Calculated properties

Compound  Space group  Functional  Average volume per atom [Å³/atom]
Pb₂Ca₅SrBr₁₆  #8  HSEsol  35.7